Computed values

## Mo diffusion along the coincident-site Rh(111)/SiO₂(0001) heterointerface (O-terminated α-quartz SiO₂), lattices matched 13:4 by surface cells, in-plane rotation 13.9°, SiO₂ lattice strained to fit by -1.5% and -1.5%
PBEsol results
remark: the same calculation in r2SCAN missed its lab check; an idealized interface
relative stability of substitutional Mo (energy above the lowest-energy Mo state there): 0.02 eV
ΔE(Mo_Rh–V_Rh) vs. the lowest-energy Mo configuration there: 0.00 eV

## Mo diffusion along the Σ5 (210)[001] symmetric tilt grain boundary in fcc Ir
RPBE results
remark: the same calculation in r2SCAN missed its lab check
relative stability of substitutional Mo (energy above the lowest-energy Mo state there): 0.00 eV
ΔE(Mo_Ir–V_Ir) vs. the lowest-energy Mo configuration there: 1.15 eV
energy penalty for Mo as an interstitial or interstitialcy relative to its most stable state there: 1.71 eV